We ran r²SCAN on HfSc5N6 in No. 12 and found that its Fermi-level density of states is 0.13 per eV per atom.
When Ni2AmGeP in No. 107 is calculated with r²SCAN, the modulus of the germanium nuclear quadrupole coupling e²Qq/h is 49.5 MHz, the highest nuclear quadrupole resonance frequency of germanium is 8.25 MHz, the EFG tensor eigenvalue Vzz for P is 5.90 ×10²¹ V/m² and the η of the EFG at P is 0.00.